Calculated properties

Compound	Symmetry	System	Functional	Remark	Highest zone-center phonon [cm-1]
GeSi2O6	C2, #5	-2% [001] uniaxial strain	rigid-ion Morse (force field)	without LO-TO splitting	1047
ordered Si0.25Ge0.75	Cmcm, #63	-	PBE	without LO-TO splitting	382